DFT results

When AgIn2AsSe2 in I-4m2 is calculated with r2SCAN+rVV10, the 1D u_rms(Ag) at 298 K is 0.214 Å, the 1D u_rms(In) at 298 K is 0.123 Å, the 1D u_rms(As) at 298 K is 0.113 Å and the 1D u_rms(Se) at 298 K is 0.141 Å.
We ran r2SCAN+SOC on V2MoO8 in C2/m (remark: The undoped crystal's own electrons and holes change the coefficient by 10 μV/K or more up to 10²⁰ per cm³ at 300 K, up to 10²¹ at 600 K and up to 10²¹ at 900 K, and the second set's often at heavier doping and lower temperature too. Those values, of which some even have their sign reversed, hang on the gap, and on giving electrons and holes the same relaxation time. r2SCAN usually makes a gap too narrow. HSE06 gives these bands a gap of 0.82 eV) and found that its intrinsic σ/τ along the most conductive axis at room temperature is 1.5 ×10¹⁸ per Ω m s, its intrinsic σ/τ along the most conductive axis at 600 K is 8.0 ×10¹⁸ per Ω m s, its intrinsic σ/τ along the most conductive axis at 900 K is 16 ×10¹⁸ per Ω m s, its σ_2/τ (undoped, 300 K) is 1.2 ×10¹⁸ per Ω m s, its σ_2/τ (undoped, 600 K) is 6.4 ×10¹⁸ per Ω m s and its σ_2/τ (undoped, 900 K) is 13 ×10¹⁸ per Ω m s.
We ran r²SCAN on tysonite lanthanum fluoride in P-3c1 (at 300 K) and found that its lattice thermal conductivity (k_L) is 1.5 W m-1 K-1, its phonon thermal conductivity of the isotopically pure crystal is 1.5 W m-1 K-1, its lattice thermal conductivity κ_L for 100 nm grains is 1.4 W m-1 K-1, its lattice thermal diffusivity is 0.55 mm²/s, its volumetric specific heat at constant volume is 2.69 MJ/(m³ K) and its heat-capacity-weighted anharmonic phonon linewidth as a percentage of frequency is 7.9. Experimentally, it has a thermal conductivity of 0.0512 W/(cm K) (single crystal, 297.2 K).
When Zr2Ru3Sb2 in R3m is calculated with r²SCAN (remark: without LO-TO splitting), the highest optical phonon frequency at Γ is 222 cm^-1.
When Sc4N2S3 in C2/m (at 300 K) is calculated with r²SCAN, the frequency at 50% cumulative lattice thermal conductivity for 100 nm grains is 116 cm^-1 and the frequency at 90% cumulative lattice thermal conductivity for 100 nm grains is 265 cm^-1.
We ran r²SCAN on terbium(III) sulfide in Pnma (at 300 K) and found that its median phonon group velocity (heat-carrying modes, minimum-κ direction) is 1.8 km s⁻¹ and its κ-weighted median phonon lifetime for transport along the least conductive direction is 12 ps.
We ran r2SCAN+rVV10 on BaZnCl4 in Pbcn (at 300 K) and found that its lattice thermal conductivity (k_L) is 0.68 W m-1 K-1, its phonon thermal conductivity of the isotopically pure crystal is 0.68 W m-1 K-1, its lattice thermal conductivity κ_L for 100 nm grains is 0.60 W m-1 K-1, its lattice thermal diffusivity is 0.48 mm²/s, its volumetric specific heat at constant volume is 1.41 MJ/(m³ K) and its heat-capacity-weighted anharmonic phonon linewidth as a percentage of frequency is 5.1.
When Au2In2Se3S in C2 is calculated with r2SCAN+rVV10 and r2SCAN, the largest thickness-shear coupling k² is 2.8 %, the largest thin-film piezoelectric coefficient e_31,f is 0.28 C m⁻² and the largest energy harvesting figure of merit e_31,f²/ε is 0.7 GPa.